At the AM05 level, RhCdIn (Imma) shows an atomic volume of 20.7 A^3/atom.
According to DFT-PBEsol, Ca₂Au₃Si (Pmm2) (remark: without LO-TO splitting) has a top zone-centre optical mode of 332 cm⁻¹.
At the DFT (LDA) level, zinc-blende CdS (F-43m) shows an extraordinary minus ordinary refractive index of 0.000. In experiments on CdS (P63mc), the size of the birefringence is 0.023 (cadmium yellow pigment).
At the DFT-HSE06 level, TaSbO₅ (P4/nmm) shows a formation enthalpy of -1.99 eV per atom.
According to r²SCAN+D3(BJ), La4O2TeS3 (Cm) has an average high-frequency dielectric constant of 6.321 and a long-wavelength index of refraction (isotropic average) of 2.514.
According to DFT-PBEsol, Cs₃Au₂Br (Immm) has a formation enthalpy of -0.71 eV per atom.
At the HISS level, LaNiSi₂ (R-3m) (same cell size and shape as SrNiSi₂) shows a lowest q = 0 optical phonon frequency ν_opt (minus sign if imaginary) of 120.5 cm⁻¹.
At the HISS level, Sn4Se3Te (R-3m) (+1.5% biaxial strain in the (0001) plane) shows an atomic volume of 28.6 A^3/atom.
According to QSGW, InB₄PSb₄ (I-4) has a calculated energy band gap of 1.38 eV.
According to DFT (LDA), MgNbRuNi (F-43m) has a formation enthalpy of -0.15 eV per atom.
At the DFT-r2SCAN level, LiAgPb₂Br₆ (R3) (same cell size and shape as LiAgPb₂Cl₆) shows a lowest q = 0 optical phonon frequency ν_opt (minus sign if imaginary) of 39.39 cm⁻¹, an average high-frequency dielectric constant of 4.962, a long-wavelength index of refraction (isotropic average) of 2.228 and an extraordinary minus ordinary refractive index of -0.084.
According to DFT-r2SCAN, Rb3TaSe2Po2 (Fmm2) has a calculated energy band gap of 1.75 eV.